First-principles data

compound; symmetry; functional; result
BaNpTiO₆; P3̄1c; r2SCAN+U; "modulus of the Np atomic spin moment with SO coupling 0.96 μB; net spin magnetisation including spin-orbit coupling 0.94 μB per formula unit"
Li₃InU₃Se₈; R3̄m; r2SCAN; "modulus of the U atomic spin moment with SO coupling 2.30 μB; net spin magnetisation including spin-orbit coupling 7.60 μB per formula unit"
Tl₂HgPdF₆; Fm3̄m; r2SCAN; modulus of the Pd atomic spin moment with SO coupling 1.29 μB
URuSb; P6̄2m; r2SCAN; "modulus of the U atomic spin moment with SO coupling 2.02 μB; net spin magnetisation including spin-orbit coupling 2.10 μB per formula unit"
KAmW4O12; P4/mmm; r2SCAN+U; modulus of the Am atomic spin moment with SO coupling 5.94 μB
PbCuP₂O₇; P2₁/c; r2SCAN+U; modulus of the Cu atomic spin moment with SO coupling 0.75 μB
Ba4CaHf3O12; Im-3m; r2SCAN; "modulus of the O atomic spin moment with SO coupling 0.17 μB; net spin magnetisation including spin-orbit coupling 1.99 μB per formula unit"
Ag₂ReBr₆; R3̄; r2SCAN+rVV10; modulus of the Re atomic spin moment with SO coupling 1.88 μB
PuB₄O₈; C2/c; r2SCAN; "modulus of the Pu atomic spin moment with SO coupling 3.47 μB; net spin magnetisation including spin-orbit coupling 3.85 μB per formula unit"
Rb2KPuCl6; P21/c; r2SCAN+rVV10; "modulus of the Pu atomic spin moment with SO coupling 4.55 μB; net spin magnetisation including spin-orbit coupling 4.86 μB per formula unit"
AgCmS2; P21/c; r2SCAN; Cm spin moment magnitude (with SOC) 6.55 μB
NaInPaBr₆; P3̄1c; r2SCAN+rVV10; "modulus of the Pa atomic spin moment with SO coupling 0.90 μB; net spin magnetisation including spin-orbit coupling 0.94 μB per formula unit"
Li₆Np₂O₇; P1̄; r2SCAN; modulus of the Np atomic spin moment with SO coupling 2.39 μB
Tl2NiGeO6; C2/m; r2SCAN+U; modulus of the Ni atomic spin moment with SO coupling 1.70 μB
Mg₅MnAu₆; Immm; r2SCAN; modulus of the Mn atomic spin moment with SO coupling 4.24 μB
Na₂Ca₂NpO₆; C2/m; r2SCAN+U; "modulus of the Np atomic spin moment with SO coupling 0.97 μB; net spin magnetisation including spin-orbit coupling 0.95 μB per formula unit"
neptunium tetraboride; P4/mbm; r2SCAN; modulus of the Np atomic spin moment with SO coupling 3.09 μB
Ca₂Mg₂PuN₄; C2/m; r2SCAN; modulus of the Pu atomic spin moment with SO coupling 3.40 μB
K₂PaOsO₆; Fm3̄m; r2SCAN; modulus of the Os atomic spin moment with SO coupling 1.24 μB
TaCrCo; Amm2; r2SCAN; "modulus of the Co atomic spin moment with SO coupling 1.34 μB; net spin magnetisation including spin-orbit coupling 1.73 μB per formula unit"
Ba2Ni2US5; C2/m; r2SCAN; "modulus of the Ni atomic spin moment with SO coupling 0.75 μB; modulus of the U atomic spin moment with SO coupling 1.68 μB"
K₃LaPu₂S₆; C2/m; r2SCAN+rVV10; "modulus of the Pu atomic spin moment with SO coupling 4.57 μB; net spin magnetisation including spin-orbit coupling 9.71 μB per formula unit"
Li₂TlReBr₈; P1̄; r2SCAN+rVV10; "modulus of the Tl atomic spin moment with SO coupling 0.16 μB; modulus of the Re atomic spin moment with SO coupling 1.65 μB"
AcCrPoO₆; P3̄1c; r2SCAN; modulus of the Cr atomic spin moment with SO coupling 2.17 μB